Calculated properties

compound & space group & method & nearest neighbours (Pd–Al) [Å] & nearest neighbours (Mg–Pd) [Å] \\
\hline
Mg$_4$Pd$_5$Al & P4/mmm & r2SCAN & 2.61 & 2.73 \\